Simulation summary

[hybrid DFT (HSE06)] rutile TiO2 (space group P42/mnm), Mg on Ti's site (remark: a further charge may be stable): maximum stable charge state = 0.00 e, lowest stable charge state q = -2 e
[DD-RSH-CAM] alpha-Al2O3 (space group R-3c), Ru on Al's site (remark: a charge may not be stable; the carriers may be the host's own): maximum stable charge state = 3 e
[hybrid DFT (HSE06)] 2H-moly disulfide (space group P6_3/mmc), Rh_Mo: maximum stable charge state = 1 e, lowest stable charge state q = -1 e
[hybrid DFT (HSE06)] α-gallium sesquioxide (space group R-3c), Al_i (remark: a further charge may be stable; a lower state may be missing; this method missed its lab check): maximum stable charge state = 3 e, lowest stable charge state q = 0.00 e
[r2SCAN+rVV10 with HSE06 band edges] InSb (indium monoantimonide), Cl_Sb (remark: this method missed its lab check): maximum stable charge state = 2 e, lowest stable charge state q = 0.00 e
[hybrid DFT (HSE06)] HfO2 (hafnium(IV) oxide) (space group Pca2_1), Ni_i (remark: a lower state may be missing; a charge may not be stable; the carriers may be the host's own; this method missed its lab check): maximum stable charge state = 4 e
[r2SCAN with HSE06 band edges] 3C-carborundum (space group F-43m), Cr_Si (remark: a charge may not be stable; this method missed its lab check): maximum stable charge state = 2 e
[r2SCAN with HSE06 band edges] ZnInGaO4 (IGZO) (space group R3m), Hf_Zn (remark: a further charge may be stable): maximum stable charge state = 2 e, lowest stable charge state q = 0.00 e
[r2SCAN with HSE06 band edges] HfZrO4 (hafnium zirconate) (space group P-1), Mg_i, chemically ordered alloy (remark: the carriers may be the host's own; a lower state may be missing; a further charge may be stable): maximum stable charge state = 2 e, lowest stable charge state q = 1 e
[DD-RSH-CAM] hexagonal lanthanum sesquioxide, Mo_i (remark: a lower state may be missing; a further charge may be stable; this method missed its lab check): maximum stable charge state = 6 e, lowest stable charge state q = 0.00 e
[r2SCAN with HSE06 band edges] zincblende boron monophosphide (space group F-43m), Cl_P (remark: a further charge may be stable): maximum stable charge state = 2 e, lowest stable charge state q = 0.00 e
[hybrid DFT (HSE06)] rhombohedral germanium(II) telluride, Zr_Ge (remark: a further charge may be stable; this method missed its lab check): maximum stable charge state = 2 e, lowest stable charge state q = 0.00 e
[DD-RSH-CAM] monoclinic diarsenic triselenide, F_i (remark: a lower state may be missing; a charge may not be stable; the guest may have taken a host atom's site; this method missed its lab check): maximum stable charge state = 3 e
[DD-RSH-CAM] h-boron nitride (space group P6_3/mmc), Na_i (remark: a lower state may be missing; a further charge may be stable; this method missed its lab check): maximum stable charge state = 1 e, lowest stable charge state q = 0.00 e
[dielectric-dependent range-separated hybrid r2SCAN] Bi substituting for W in free-standing monolayer 2H-WSe2: highest stable charge state = 1 e, minimum stable defect charge q_min = -2 e
[r2SCAN+rVV10 with HSE06 band edges] ZnTe (zinc telluride), P_Zn: maximum stable charge state = 1 e, lowest stable charge state q = -3 e
[r2SCAN+rVV10 with HSE06 band edges] 2H-WS2 (space group P63/mmc), Rh on W's site: maximum stable charge state = 1 e
[r2SCAN with HSE06 band edges] β-moly disilicide (space group P6_222), Cl_i (remark: a lower state may be missing; a further charge may be stable; this method missed its lab check): maximum stable charge state = 1 e, lowest stable charge state q = -1 e
[DD-RSH-CAM] ferroelectric LiTaO3 (space group R3c), F on O's site (remark: a further charge may be stable; this method missed its lab check): maximum stable charge state = 1 e, lowest stable charge state q = 0.00 e
[r2SCAN with HSE06 band edges] B-diniobium pentoxide, C_Nb (remark: this method missed its lab check): maximum stable charge state = 3 e, lowest stable charge state q = -1 e
[r2SCAN with HSE06 band edges] Cu2O (space group Pn-3m), Fe on Cu's site (remark: a further charge may be stable; this method missed its lab check): maximum stable charge state = 1 e, lowest stable charge state q = 0.00 e
[r2SCAN with HSE06 band edges] InAl7N8 (space group Cm), Ti on In's site, an ordered alloy (remark: a further charge may be stable; this method missed its lab check): maximum stable charge state = 1 e, lowest stable charge state q = 0.00 e
[r2SCAN with HSE06 band edges] GaAl7N8 (space group Cm), Bi on Ga's site, an ordered alloy: maximum stable charge state = 2 e
[DD-RSH-CAM] GaAs (gallium monoarsenide), C_As (remark: this method missed its lab check): maximum stable charge state = 0.00 e, lowest stable charge state q = -1 e
[DD-RSH-CAM] zinc-blende CdS (space group F-43m), Ru on Cd's site: maximum stable charge state = 2 e, lowest stable charge state q = 0.00 e
[hybrid DFT (HSE06)] 2H-molybdenum(IV) selenide, Sb_Se (remark: not checked against measurements): maximum stable charge state = 0.00 e, lowest stable charge state q = -1 e
[r2SCAN with HSE06 band edges] ZrO2 (space group Pca21), interstitial Ag (remark: a further charge may be stable; a lower state may be missing; the carriers may be the host's own): maximum stable charge state = 3 e, lowest stable charge state q = -1 e
[hybrid DFT (HSE06)] alpha-diarsenic tritelluride (space group C2/m), C_As, 4i Wyckoff site, 3 Te neighbours, mean distance 2.67 Å (remark: a lower state may be missing; this method missed its lab check): maximum stable charge state = 1 e, lowest stable charge state q = 0.00 e
[hybrid DFT (HSE06)] rhombohedral diantimony tritelluride, Zr_Sb (remark: a further charge may be stable; this method missed its lab check): maximum stable charge state = 1 e, lowest stable charge state q = 0.00 e
[r2SCAN+rVV10 with HSE06 band edges] AlSb (aluminium antimonide), Ge_Sb (remark: this method missed its lab check): maximum stable charge state = 0.00 e, lowest stable charge state q = -1 e
[r2SCAN with HSE06 band edges] AlN (aluminium nitride), Re_Al (remark: a charge may not be stable): maximum stable charge state = 4 e
[r2SCAN with HSE06 band edges] cubic ceric oxide, C_Ce: maximum stable charge state = 4 e, lowest stable charge state q = 0.00 e